Calculated properties

DFT-r2SCAN predicts that an O atom (bonded to 2 In and 1 Ga at 1.84 to 2.11 Å) in amorphous InGaZnO4 (defect-free, quenched sample 4) (remark: such values missed their lab check; a learned potential made the glass) has a ¹⁷O quadrupole coupling C_Q (eQV_zz/h) of 5.46 MHz and a quadrupolar asymmetry parameter ηQ of 0.25.
r2SCAN+rVV10 predicts that t-phase ZrO2 (P42/nmc) with 12.5 cation % Ge filled layer by layer into adjacent cation planes stacked along [100] of the polar phase (relaxed lattice, Zr28Ge4O64 simulation cell) (remark: the tetragonal cell is distorted, and is tetragonal only on average) has a volumetric mass density of 6.025 g/cm^3 and an effective polar phonon wavenumber of 247 cm^-1.
ωB97M-V//ωB97X-D3(BJ) predicts that the gas-phase dissociative electron attachment e⁻ + HfCpH3 → HfCpH2 + H⁻ (remark: not checked against measurements) has a reaction threshold energy from thermochemistry at 0 K of 2.62 eV.
DFT-HSE06 predicts that an adatom of F on free-standing monolayer 1T-SnSe2 (remark: a further charge may be stable; a charge is only barely stable) has a maximum stable charge state of 2 e and a lowest accessible stable charge state q of -1 e.